{"compound": "Ta2ZrTiN4", "space_group": "Pmm2", "method": "r²SCAN", "density of electronic states g(E) within roughly 0.2 eV on either side of the Fermi level [states/eV per atom]": 0.345}
{"compound": "BeCdGe2Bi4", "space_group": "I-4", "method": "r²SCAN", "density of electronic states g(E) within roughly 0.2 eV on either side of the Fermi level [states/eV per atom]": 0.087}